{"formula": "monoclinic Ni2Mn2Ba2Sb3As", "sg": "C2", "xc": "PBEsol", "remark": "doubtful: the cell and its end members may not have kept one structure", "mixing enthalpy with respect to I-4m2 BaMnNiAs2 and I-4m2 BaMnNiSb2 [meV per atom]": 4.853}